Calculated properties

* (111)-oriented fluorite-type CoSi2 surface [Fm-3m, #225], 15.5 Å thick film: DFT-PBE average nearest-neighbor distance 2.313 angstrom, film thickness measured between the outermost atomic centers 13.75 angstrom, separation of the closest pair of atoms 2.292 angstrom
* (001)-oriented orthorhombic Al2SiO5 surface [Cmcm, #63], 9.1 Å thick film: DFT-PBEsol average nearest-neighbor distance 1.735 angstrom, film thickness measured between the outermost atomic centers 7.412 angstrom, separation of the closest pair of atoms 1.606 angstrom
* PbBr2 [P63mc], sheet, 2 layers: rev-vdW-DF2 average nearest-neighbor distance 3.057 angstrom, vertical distance between the top and bottom atoms 9.760 angstrom, average interlayer spacing 6.367 angstrom
* (11-20)-oriented rhombohedral PbSiC2 surface [R3m, #160], 8.5 Å thick film: DFT-PBEsol average nearest-neighbor distance 1.947 angstrom, film thickness measured between the outermost atomic centers 8.040 angstrom, separation of the closest pair of atoms 1.786 angstrom
* (0001)-oriented rhombohedral AlGaO3 surface [R-3, #148], 4.5 Å thick film: DFT-PBE average nearest-neighbor distance 1.825 angstrom, film thickness measured between the outermost atomic centers 2.797 angstrom, separation of the closest pair of atoms 1.803 angstrom
* (001)-oriented rock-salt InP surface, 13.8 Å thick film: DFT-PBE average nearest-neighbor distance 2.729 angstrom, film thickness measured between the outermost atomic centers 11.12 angstrom, separation of the closest pair of atoms 2.702 angstrom
* (001)-oriented monoclinic Al2Ga surface [C2/c, #15], 6.9 Å thick film: DFT-PBEsol average nearest-neighbor distance 2.847 angstrom, film thickness measured between the outermost atomic centers 4.889 angstrom, separation of the closest pair of atoms 2.837 angstrom
* (101)-oriented tetragonal CoMo surface [P4/mmm, #123], 4.3 Å thick film: DFT-PBEsol average nearest-neighbor distance 2.434 angstrom, film thickness measured between the outermost atomic centers 1.971 angstrom, separation of the closest pair of atoms 2.434 angstrom
* Bi, (11-20)-cut slab, thickness ≈ 12 Å, Sb substituted for the outermost Bi: DFT-PBE average nearest-neighbor distance 2.917 angstrom, vertical distance between the top and bottom atoms 8.589 angstrom, nearest-neighbour distance from a substitution site to the rest of the slab 3.083 angstrom
* (10-10)-oriented 2H-AlP surface, 10.0 Å thick film: DFT-PBEsol average nearest-neighbor distance 2.323 angstrom, film thickness measured between the outermost atomic centers 8.226 angstrom, separation of the closest pair of atoms 2.256 angstrom
* monoclinic ordered HfS0.5Se1.5 [Pm, #6], nanosheet, number of layers: 1: r²SCAN+D3(BJ) average nearest-neighbor distance 2.600 angstrom, vertical distance between the top and bottom atoms 3.150 angstrom, lattice parameter a 3.722 angstrom, lattice parameter b 6.437 angstrom
* (001)-oriented α-VNaO3 surface [C2/c, #15], 5.5 Å thick film: DFT-PBEsol average nearest-neighbor distance 1.795 angstrom, film thickness measured between the outermost atomic centers 5.961 angstrom, separation of the closest pair of atoms 1.600 angstrom